{"formula": "amorphous InGaZnO4", "case": "O atom (bonded to 1 In, 1 Ga and 2 Zn; 2.79 Å from the defect) at interstitial H (charge -1; as a hydroxyl; nearest metals Zn at 2.5 Å, Ga at 2.6 Å, Ga at 2.6 Å, Zn at 2.7 Å and In at 3.0 Å)", "xc": "DFT-r2SCAN", "remark": "not checked against measurements; a learned potential made the glass; it may ionize in a larger cell; metals trap two of the electrons, and in HSE06 such forms are almost never as stable as charge +1; includes a lasting rearrangement of the glass; without the cell's charged background, about 0.2 eV higher per unit of positive charge; with the core hole its sign may differ", "O 1s XPS binding energy shift (initial-state approximation) referenced to the mean of all O sites in the defect-free film [eV]": 0.24, "O 1s binding energy shift in the initial-state approximation, relative to the same atom without the defect [eV]": 0.51}